formula, space group, case, functional, remark, result
rhombohedral Ba2BiSbO6, -, +0.5% equibiaxial strain in (0001), r2SCAN, -, median optical transition energy 7.536 eV; elastic strain energy 0.460 meV atom⁻¹; average in-plane stress (tensile positive) 1.121 GPa
C8H8ClNO6, P-1, pressure: 2 GPa, r²SCAN+D3(BJ), doubtful, harmonic average of the effective mass of holes over crystal directions 3.424 m_0